Computed values

compound & theory & crystal density [g/cm³] & formation energy with respect to competing phases [meV/atom] & cohesive energy (E$_{coh}$) [eV/atom] & expt. \\
\hline
alpha-cristobalite GeO$_{2}$ & DFT-PBE & 3.66 & 7 & 4.91 & GeO2 (phase not stated): density = 4.228 g/cm³ (given as specific gravity), cohesive energy = 340.9 kcal/mol (atomization energy per formula unit) \\